First-principles data

Cs2CoAuF6 (I4/mmm) was studied in r2SCAN+U, where its net magnetization equals 0.20 Bohr magnetons per atom.